{"compound": "GeSeSn4Te4", "space_group": "R3m", "system": "ε_biax = -1.2% in the (0001) plane", "method": "PBEsol", "volume [Å³ per atom]": 28.8}